Simulation summary

DFT-r2SCAN run on yttrium oxyfluoride in P21/c, monoclinic finished: band gap's slope at 300 K (by vibrations at a fixed lattice) = -1.02 meV/K, band gap's zero point shift (by vibrations at a fixed lattice) = -571 meV, band gap's shift at 300 K (by vibrations at a fixed lattice) = -740 meV